DFT results

M06-2X predicts that HgBeS2 (No. 8) ((001) plane strained biaxially by -0.75%) has a calculated E_gap of 4.63 eV.